{"formula": "α-cristobalite SiO2(101) with single silanols (one OH per surface Si) at 4.9 per nm²", "case": "reaction O-VO(OiPr)2* + H2O → O-VO(OH)(OiPr)* + iPrOH (co-reactant's ligand exchange; following O-H* + VO(OiPr)3 → O-VO(OiPr)2* + iPrOH; the grafted V is bonded to one O of the surface), 1.63 nm² cell", "xc": "transition-state theory on rev-vdW-DF2//r2SCAN+rVV10", "remark": "r2SCAN+rVV10 missed its lab check on barriers; the products lie above the transition state; the reference surface relaxed to a lower form", "log₁₀ of the first-order rate constant for reaction from the adsorbed state, in s⁻¹, at 300 °C": 6.1, "log₁₀ of the first-order rate constant for reaction from the adsorbed state, in s⁻¹, at 400 °C": 6.9}